1. orthorhombic HfPbSe3 (space group No. 38): HSE06 cell volume per atom 28.8 Å³/atom